According to optB88-vdW//r2SCAN+rVV10, the reaction Ru(acac)2(CO)2 → Ru(acac)2(CO)* + CO (Ru(acac)2(CO)2 = bis(acetylacetonato)dicarbonylruthenium) on TiN(111) + 1 ML O (next-layer N sites) + 1/3 ML H (on O) (lateral cell area: 1.62 nm²) (remark: r2SCAN+rVV10 missed its lab check on barriers; the saddle may be that of another motion) has an activation barrier relative to the adsorbed state of 1.80 eV and an ETS − E(separated reactants) of 0.57 eV. At the rev-vdW-DF2//r2SCAN+rVV10 level, the reaction O-H* + Si2H6 → O-SiH3* + SiH4 on amorphous HfO2 surface with an OH density of 6.7 nm⁻² (lateral cell area: 1.19 nm²) (remark: r2SCAN+rVV10 missed its lab check on barriers; one patch of a glass that a learned potential made) shows an activation barrier relative to the adsorbed state of 0.97 eV and an ETS − E(separated reactants) of 0.47 eV.